First-principles data

NiPd2Te6 in P-31m, (10-10) slab, 6.0 Å thick film | r2SCAN+rVV10 | DOS near EF (about ±0.2 eV): 0.512 states/eV per atom
In5As3Sb2 in C2/m, neutral H interstitial, 30-atom cell | HSE06 | DOS near EF (about ±0.4 eV): 0.406 states/eV per atom
Pb4Mg3Se7 in C2/m | HSE06 | theoretical lowest direct band-gap energy E_dir: 1.682 eV
WP4 in C2/c, (001) slab, 8.1 Å thick film | r2SCAN | surface energy σ: 1.09 J/m²
AgAuPdY in I-4m2, (100) slab, 6.2 Å thick film | r2SCAN+SOC | vacuum work function: 3.80 eV
NiSrTeO6 in P312 | PBEsol | elastic stiffness constant C13: 60.73 GPa | elastic stiffness constant C33: 127.8 GPa | elastic stiffness constant C44: 43.42 GPa | Poisson's ratio νH in the Hill approximation: 0.294 | polycrystalline longitudinal sound velocity: 5.802 km s⁻¹ | polycrystalline shear wave velocity: 3.132 km s⁻¹
Hg2Zn3S5 in Imm2 | r2SCAN+SOC (remark: doubtful: it includes the strain energy of another functional's geometry) | ΔHf: -0.68 eV atom⁻¹
HgB2C8N8 in P-3m1, neutral missing boron atom, supercell of 38 atoms | LDA | total magnetic moment per cell: 1 μ_B | maximum local spin moment: 0.315 μ_B
cubic Laves phase Rh2La, platinum on the rhodium site, 1 out of 16 | HSE06 (remark: doubtful) | DOS near EF (about ±0.4 eV): 0.400 states/eV per atom
ZnCd3STe3 in Amm2, neutral missing zinc atom, supercell of 32 atoms | r2SCAN | average displacement of first-nearest-neighbor atoms away from the defect site: 0.159 Å | maximum host-atom displacement: 0.446 Å
Pd2Pt3Fe5 in P4/mmm | MACE-MPA-0 (machine-learned potential) | wavenumber of the lowest-lying optical phonon at the Brillouin zone centre (negative if imaginary): 43.54 cm-1
LaAu2Zn2 in I4/mmm, neutral Au vacancy, 25-atom cell | HSE06 | DOS near EF (about ±0.4 eV): 0.480 states/eV per atom
MgCd2ZnTe4 in R3m, P substituting for Te (next to 1 Cd and 3 Zn), 1 in 16 | HSE06 (remark: doubtful: it includes the strain energy of another functional's geometry) | substitution energy E_sub: 2.13 eV
AgTiZr, (100)-oriented slab, thickness ~9 Å, Li replacing the outermost Ag atoms | HSE06 (remark: doubtful) | vacuum work function: 3.17 eV
CsKZn2As2 in P-3m1, (11-20) surface, 6.3 Å film | r2SCAN | ionization energy: 3.76 eV
Ni8BC3 in P422 | SCAN | DOS near EF (about ±0.4 eV): 0.507 states/eV per atom